Within ωB97X-D3(BJ), gaseous Mn(CO)⁻ (quintet, anion of: carbonylmanganese) is found to have a r(Mn-C) of 2.059 Å. gaseous Mn(CO)4 (name: tetracarbonylmanganese) was studied in ωB97X-D3(BJ) (remark: a ground state's spin is unsure), where its distance between the central Mn atom and a coordinating C atom equals 1.865 Å, its minimum C-Mn-C angle equals 90 ° and its θ_max(C–Mn–C) equals 178 °. gaseous MnMe⁻ (sextet, anion of: methylmanganese) was studied in ωB97X-D3(BJ), where its r(Mn-C) equals 2.167 Å.